6R-S2Ta, selenium-on-tantalum substitution (site 2 of 2), 1 of 8 replaced by MACE-MPA-0 (machine-learned potential) (remark: doubtful: it includes the strain energy of another functional's geometry) -> ΔE_sub 4.3 eV
D019 Fe3Sn (space group P63/mmc, hexagonal), magnesium-on-tin substitution, 1 of 6 replaced by hybrid DFT (HSE06) (remark: doubtful) -> net μ_spin per cell 52.05 μ_B
Sr2SnO4 (space group P42/ncm), Gd substituting for Sr, 1 in 8 by CAM-B3LYP (remark: doubtful) -> net μ_spin per cell 7 μ_B, largest atomic spin magnetic moment 6.853 μ_B
tetragonal AgIn3Ti12 (space group P4/mmm, tetragonal), lead-on-indium substitution (site 2 of 2), 1 of 6 replaced by DFT (PBEsol) -> density of electronic states g(E) within roughly 0.4 eV on either side of the Fermi level 1.331 states/eV per atom